At the optB88-vdW level, Sr2PdPtSn6 in Amm2 shows a mean atomic volume of 27.8 A^3/atom.
At the optB88-vdW level, SnPbSeTe in Pmm2 shows a mean atomic volume of 33.8 A^3/atom.